Simulation summary

r²SCAN gives the polar Pca2₁ phase of Hf$_{0.5}$Zr$_{0.5}$O$_2$ with 3.12 cat.% Ba and compensating vacancies on 1.56% of O sites ((111) film at +2% biaxial strain, one quasi-random Zr16Hf15BaO63 cell, uniform polarization reversal with oxygen crossing the cation planes, through Pbcm) (remark: not checked against measurements) a ferroelectric switching barrier of 164.6 meV per formula unit, an energy difference between the reversed and initial states at fixed dopant positions of 2.1 meV per formula unit and a spontaneous polarization P$_s$ (half the switched charge along c) of 70.0 μC cm⁻².
r2SCAN+rVV10 predicts that wurtzite AlN with Ca on 16.7% of the cation sites and Ti on 16.7% of the cation sites ((0001) film at -3% biaxial strain, one quasi-random Al32Ca8Ti8N48 cell, lowest unconstrained path found for polarization reversal in 48 formula units) (remark: not checked against measurements) has a ferroelectric switching barrier of 60.1 meV per formula unit.
LDA predicts that polar orthorhombic Hf$_{0.75}$Zr$_{0.25}$O$_2$ with Ti substituting for 6.25% of the cations (stress-free, one quasi-random Hf23Zr7Ti2O64 cell, uniform polarization reversal through the tetragonal structure) (remark: not checked against measurements) has a ferroelectric switching barrier of 65.7 meV per formula unit, an energy difference between the reversed and initial states at fixed dopant positions of 1.5 meV per formula unit and a spontaneous polarization P$_s$ (half the switched charge along c) of 57.4 μC cm⁻².
LDA predicts that wurtzite ZnO with zirconium substituted on 4.17% of cation sites and a compensating cation-vacancy concentration of 4.17% of cation sites (stress-free, one quasi-random Zn44Zr2O48 cell, lowest unconstrained path found for polarization reversal in 48 formula units) (remark: not checked against measurements) has a ferroelectric switching barrier of 67.8 meV per formula unit.